Calculated properties

compound  space group  case  method  remark  result
Hf1 O4 Zr1  P21, no. 4  titanium substitutional on zirconium, ordered alloy  r2SCAN with HSE06 band edges  less sure for a partly filled d or f shell; the carriers may be the host's own; a charge may not be stable; the host's gap may be too narrow; this method missed its lab check  (0/+2) thermodynamic transition level above the valence band edge 0.82 eV; (0/+2) thermodynamic transition level below the conduction band edge 4.89 eV
zinc-blende BN  -  chromium in an interstitial position  DD-RSH-CAM  a lower state may be missing; less sure for a partly filled d or f shell; this method missed its lab check  (+2/+3) thermodynamic transition level above the valence band edge 0.89 eV; (+2/+3) thermodynamic transition level below the conduction band edge 5.65 eV; (+1/+2) thermodynamic transition level above the valence band edge 2.16 eV; (+1/+2) thermodynamic transition level below the conduction band edge 4.38 eV; (0/+1) thermodynamic transition level above the valence band edge 3.69 eV; (0/+1) thermodynamic transition level below the conduction band edge 2.85 eV
Se-substitutional Ti in freestanding ML 2H-MoSe2  -  -  dielectric-dependent range-separated hybrid r2SCAN  such values missed their lab check  (0/+1) thermodynamic transition level above the valence band edge 0.53 eV; (0/+1) thermodynamic transition level below the conduction band edge 1.91 eV; charge-state transition energy E(+1/0) on the absolute vacuum scale -5.46 eV; (-1/0) thermodynamic transition level above the valence band edge 2.21 eV; (-1/0) thermodynamic transition level below the conduction band edge 0.22 eV; charge-state transition energy E(0/-1) on the absolute vacuum scale -3.77 eV
rhombohedral AlF3  -  hydrogen in an interstitial position  DD-RSH-CAM  the host's gap may be too wide; this method missed its lab check  (0/+1) thermodynamic transition level above the valence band edge 9.88 eV; (0/+1) thermodynamic transition level below the conduction band edge 5.64 eV; (-1/0) thermodynamic transition level above the valence band edge 11.54 eV; (-1/0) thermodynamic transition level below the conduction band edge 3.98 eV
4H-SiC  P63mc, no. 186  yttrium substitutional on carbon, Wyckoff 2a site, 4-fold coordinated by Si, mean neighbour distance 1.89 Å  DD-RSH-CAM  this method missed its lab check  (-1/+1) thermodynamic transition level above the valence band edge 2.66 eV; (-1/+1) thermodynamic transition level below the conduction band edge 0.68 eV
zinc-blende GaAs  F-43m  As on Ga's site next to a vacancy of Ga, in its lowest form at each charge  r2SCAN  -  (-2/-1) thermodynamic transition level above the valence band edge 0.93 eV; pressure derivative of the (-1/-2) level position above the valence-band maximum 28 meV/GPa; rate of change with pressure of EC − ET for the (-1/-2) level 82 meV/GPa
wurtzite GaN  P63mc, no. 186  molybdenum in an interstitial position, μ_tot(q = +3) = 3 μB, μ_tot(q = +2) = 2 μB  HISS  this method missed its lab check  (+2/+3) thermodynamic transition level above the valence band edge 1.96 eV; (+2/+3) thermodynamic transition level below the conduction band edge 2.09 eV
wurtzite AlN  -  calcium substitutional on aluminum, μ_tot(q = +1) = 2 μB, μ_tot(q = 0) = 1 μB  HSE06  -  (0/+1) thermodynamic transition level above the valence band edge 0.46 eV; (0/+1) thermodynamic transition level below the conduction band edge 5.13 eV
β-Si3N4  -  interstitial silicon, ground-state configuration in each charge state  DD-r2SCAN  not checked against measurements  (+1/+2) thermodynamic transition level above the valence band edge 2.70 eV; pressure derivative of the (+2/+1) level position above the valence-band maximum 0 meV/GPa; rate of change with pressure of EC − ET for the (+2/+1) level 14 meV/GPa
substrate-free 1L 2H-MoS2 with one Zr adatom  -  -  rev-vdW-DF2  such values missed their lab check  (+1/+2) thermodynamic transition level above the valence band edge 0.04 eV; (+1/+2) thermodynamic transition level below the conduction band edge 1.69 eV; charge-state transition energy E(+2/+1) on the absolute vacuum scale -6.12 eV
alpha-Al2O3  -  sodium substitutional on aluminum, ground-state configuration in each charge state  HSEsol  not checked against measurements  (-2/-1) thermodynamic transition level above the valence band edge 1.49 eV; pressure derivative of the (-1/-2) level position above the valence-band maximum 2 meV/GPa; rate of change with pressure of EC − ET for the (-1/-2) level 47 meV/GPa
c-Si  -  gold in an interstitial position  r2SCAN with HSE06 band edges  a lower state may be missing; spin-orbit coupling matters here, and is left out; less sure for a partly filled d or f shell; may be too deep; only probably shallow  (0/+1) thermodynamic transition level above the valence band edge 1.11 eV; (0/+1) thermodynamic transition level below the conduction band edge 0.03 eV
cross-layer N_SV_S complex in suspended monolayer 2H-WS2  -  -  HSE06  such values missed their lab check  (0/+1) thermodynamic transition level above the valence band edge 0.80 eV; (0/+1) thermodynamic transition level below the conduction band edge 1.56 eV; charge-state transition energy E(+1/0) on the absolute vacuum scale -5.31 eV; (-1/0) thermodynamic transition level above the valence band edge 1.70 eV; (-1/0) thermodynamic transition level below the conduction band edge 0.66 eV; charge-state transition energy E(0/-1) on the absolute vacuum scale -4.41 eV
Cu on W's site in free-standing monolayer 2H-WSe2  -  -  dielectric-dependent range-separated hybrid r2SCAN  such values missed their lab check  (0/+1) thermodynamic transition level above the valence band edge 0.44 eV; (0/+1) thermodynamic transition level below the conduction band edge 2.14 eV; charge-state transition energy E(+1/0) on the absolute vacuum scale -5.33 eV; (-1/0) thermodynamic transition level above the valence band edge 1.40 eV; (-1/0) thermodynamic transition level below the conduction band edge 1.18 eV; charge-state transition energy E(0/-1) on the absolute vacuum scale -4.37 eV
interstitial Bi in fluorinated silica glass (SiOF) containing 7% F  -  averaged over the lowest-energy site in each cell  PBEsol on r2SCAN geometries  not checked against measurements; the glass is a bond-switching model  (+1/+2) thermodynamic transition level above the valence band edge 1.66 eV; (0/+1) thermodynamic transition level above the valence band edge 3.00 eV; (-1/0) thermodynamic transition level above the valence band edge 4.98 eV
quartz-type GeO2  -  phosphorus substitutional on oxygen  G₀W₀@r2SCAN + r2SCAN relaxation energies  the host's gap may be too narrow; not converged with the cell's size; not checked against measurements  (-1/0) thermodynamic transition level above the valence band edge 4.91 eV
F adatom defect on a suspended 1T-SnS2 monolayer  -  -  HSE06  the same atoms are lower as another defect; one charge is never the lowest in HSE06 (negative U); such values missed their lab check  (0/+1) thermodynamic transition level above the valence band edge 1.58 eV; (0/+1) thermodynamic transition level below the conduction band edge 0.95 eV; charge-state transition energy E(+1/0) on the absolute vacuum scale -5.87 eV; (-1/0) thermodynamic transition level above the valence band edge 1.26 eV; (-1/0) thermodynamic transition level below the conduction band edge 1.26 eV; charge-state transition energy E(0/-1) on the absolute vacuum scale -6.18 eV
wurtzite ZnO  -  hydrogen in an interstitial position adjacent to a zinc monovacancy, ground-state configuration in each charge state  HSEsol  not checked against measurements  (0/+1) thermodynamic transition level above the valence band edge 0.14 eV; pressure derivative of the (+1/0) level position above the valence-band maximum -21 meV/GPa; rate of change with pressure of EC − ET for the (+1/0) level 36 meV/GPa
copper interstitial in amorphous Zr2Al2O7  -  averaged over the lowest-energy site in each cell  r2SCAN+rVV10 on r2SCAN geometries  not checked against measurements; a learned potential made the glass  (+1/+2) thermodynamic transition level above the valence band edge 1.75 eV
N on S's site in free-standing monolayer PdS2 (pentagonal)  -  -  HSE06  a charge is only barely stable; such values missed their lab check  (0/+1) thermodynamic transition level above the valence band edge 0.08 eV; (0/+1) thermodynamic transition level below the conduction band edge 2.10 eV; charge-state transition energy E(+1/0) on the absolute vacuum scale -6.12 eV
N_Se defect in a free-standing InSe monolayer  -  -  HSE06  such values missed their lab check  (0/+1) thermodynamic transition level above the valence band edge 0.21 eV; (0/+1) thermodynamic transition level below the conduction band edge 2.06 eV; charge-state transition energy E(+1/0) on the absolute vacuum scale -6.22 eV; (-1/0) thermodynamic transition level above the valence band edge 1.35 eV; (-1/0) thermodynamic transition level below the conduction band edge 0.92 eV; charge-state transition energy E(0/-1) on the absolute vacuum scale -5.08 eV
aluminum interstitial in amorphous AlN  -  averaged over the lowest-energy site in each cell  r2SCAN  not checked against measurements; a learned potential made the glass; charge or spin leaves the guest in some cells; an electronic state is unsure  (0/+1) thermodynamic transition level above the valence band edge 2.28 eV
zinc-blende GaSb  -  hafnium substitutional on gallium  r2SCAN+rVV10 with HSE06 band edges  an unsure finite-size correction; spin-orbit coupling matters here, and is left out; less sure for a partly filled d or f shell; a charge may not be stable; this method missed its lab check  (0/+1) thermodynamic transition level above the valence band edge 0.74 eV; (0/+1) thermodynamic transition level below the conduction band edge 0.14 eV; (-1/0) thermodynamic transition level above the valence band edge 0.82 eV; (-1/0) thermodynamic transition level below the conduction band edge 0.06 eV
rhombohedral Sb2Te3  R-3m, no. 166  tin substitutional on antimony  DD-RSH-CAM + a hydrogenic model with r2SCAN's band mass  an unsure finite-size correction; spin-orbit coupling matters here, and is left out; this method missed its lab check  (-1/0) thermodynamic transition level above the valence band edge 0.00 eV; (-1/0) thermodynamic transition level below the conduction band edge 0.28 eV
CuAu-I ordered InGaAs2  P-4m2  vacancy of Ga, net spin 0 μB at charge -1 and 1 μB at charge -2  HSE06  the spin is unsure; may be a broken-symmetry spin state  (-2/-1) thermodynamic transition level above the valence band edge 0.35 eV; (-2/-1) thermodynamic transition level below the conduction band edge 0.28 eV
bismuth interstitial in amorphous Si3N4  -  averaged over the lowest-energy site in each cell  PBEsol on r2SCAN geometries  not checked against measurements; a learned potential made the glass; the guest binds to a flaw of the glass in some cells  (+1/+3) thermodynamic transition level above the valence band edge 0.82 eV; (-1/+1) thermodynamic transition level above the valence band edge 1.80 eV
substitutional C on the S site in a freestanding puckered SnS monolayer  -  -  HSE06  a charge is only barely stable; such values missed their lab check  (-1/0) thermodynamic transition level above the valence band edge 1.51 eV; (-1/0) thermodynamic transition level below the conduction band edge 0.73 eV; charge-state transition energy E(0/-1) on the absolute vacuum scale -3.71 eV
zinc-blende GaP  F-43m  N on P's site next to interstitial H, in its lowest form at each charge  HSE06  not checked against measurements  (-1/0) thermodynamic transition level above the valence band edge 1.87 eV; pressure derivative of the (0/-1) level position above the valence-band maximum -80 meV/GPa; rate of change with pressure of EC − ET for the (0/-1) level 60 meV/GPa
an adatom of Ti on the Se face on free-standing monolayer MoSSe (Janus 2H)  -  -  r2SCAN+rVV10  the same atoms are lower as another defect; such values missed their lab check  (0/+1) thermodynamic transition level above the valence band edge 0.94 eV; (0/+1) thermodynamic transition level below the conduction band edge 0.73 eV; charge-state transition energy E(+1/0) on the absolute vacuum scale -4.94 eV; (-1/0) thermodynamic transition level above the valence band edge 1.82 eV; (-1/0) thermodynamic transition level below the conduction band edge -0.16 eV; charge-state transition energy E(0/-1) on the absolute vacuum scale -4.06 eV
monoclinic HfO2  P21/c  interstitial B, net spin 0 μB at charge +1 and 1 μB at charge 0  HISS  one charge is never the lowest (negative U); this method missed its lab check  (0/+1) thermodynamic transition level above the valence band edge 5.70 eV; (0/+1) thermodynamic transition level below the conduction band edge 0.88 eV
AlSb  F-43m  H on Sb's site  G₀W₀@r2SCAN + r2SCAN+rVV10 relaxation energies  spin-orbit coupling matters here, and is left out; a charge may not be stable; not converged with the cell's size; not checked against measurements  (-1/0) thermodynamic transition level above the valence band edge 1.09 eV; (-2/-1) thermodynamic transition level above the valence band edge 1.05 eV
Al1 As4 In3  P-43m, no. 215  ruthenium in an interstitial position, ordered alloy  DD-RSH-CAM  a lower state may be missing; spin-orbit coupling matters here, and is left out; less sure for a partly filled d or f shell; a charge may not be stable; this method missed its lab check  (+1/+2) thermodynamic transition level above the valence band edge 0.24 eV; (+1/+2) thermodynamic transition level below the conduction band edge 0.91 eV